At the DFT-PBEsol level, Mn4Si7 [P-4c2] (uniaxial strain ε = +0.8% along [001]) (remark: doubtful) shows a mean clamped-ion dielectric constant of 26.56 and an orientationally averaged refractive index in the long-wavelength limit of 5.154.

At the MACE-MPA-0 (machine-learned potential) level, RhFe4La2B4 [Fmmm] shows a G_VRH of 56.89 GPa, a Young's modulus (Voigt–Reuss–Hill average) of 151.5 GPa, a Hill-averaged Poisson ratio of 0.332, a longitudinal acoustic velocity (polycrystalline average) of 5.453 km/s, a speed of sound (shear waves, polycrystal) of 2.738 km/s and a θ_D from elastic constants of 390.1 K.

According to rVV10, Al8Cu4Zr [I4/mmm] has a C33 of 198.8 GPa, a C44 of 47.62 GPa, a Hill-averaged Poisson ratio of 0.284, a longitudinal acoustic velocity (polycrystalline average) of 6.216 km/s, a speed of sound (shear waves, polycrystal) of 3.416 km/s and a θ_D from elastic constants of 460.9 K.

At the MACE-MPA-0 (machine-learned potential) level, ZnTa2 [Fmmm] shows a lowest zone-centre optic mode frequency (negative when imaginary) of 52.98 cm-1.

At the DFT-HSE06 level, Mg2Hg3Te5 [I-4m2] (-0.8% biaxial strain in the (001) plane) shows an a-axis lattice constant of 4.590 Å, a cell parameter along the c axis of 32.75 Å, a theoretical density of 6.202 g/cc, an average nearest-neighbor distance of 2.809 Å, a shortest bond length from Te to its first coordination sphere of 2.792 Å and a longest Te–X distance (X = first-shell neighbor) of 2.841 Å.

According to DFT-HSE06, ordered K0.5Rb2.5AgBr2 [C2/m] (remark: doubtful) has a hole effective mass (harmonic mean over directions) of 1.392 m0.

According to SevenNet-0 (machine-learned potential), Pb2Fe5Ge [I4/mmm] has a lowest zone-centre optic mode frequency (negative when imaginary) of -123.7 cm-1.

At the DFT (LDA) level, ordered NbPtS3Te0.5Se0.5 [Cm] shows an average DOS within approximately ±0.4 eV of the Fermi level of 0.393 states/eV per atom.

According to rVV10, ordered SnS0.2Se1.8 [P3m1] has a computed bandgap of 0.21 eV.

According to rVV10, CO2-III [Cmce] (at 2 GPa) has a hole effective mass (harmonic mean over directions) of 2.341 m0.

At the MACE-MPA-0 (machine-learned potential) level, SnLiSr [P-6m2] shows a lowest zone-centre optic mode frequency (negative when imaginary) of 76.58 cm-1.

According to DFT-r2SCAN, SiO2 [Fd-3m] (uniaxial strain ε = +1.5% along [111]) has a strain energy per atom of 2.474 meV atom⁻¹ and a σ_uniaxial (tensile > 0) of 3.309 GPa.